Simulation summary

Compound; Space group; Theory; Result
La₃PtAg; P-1, no. 2; r2SCAN; "average La Bader charge 1.11 e; average Pt Bader charge -1.95 e; average Ag Bader charge -1.38 e"
SrPdAg2In; Imm2; r2SCAN; "average Sr Bader charge 1.41 e; average Pd Bader charge -0.88 e; average Ag Bader charge -0.42 e; average In Bader charge 0.30 e"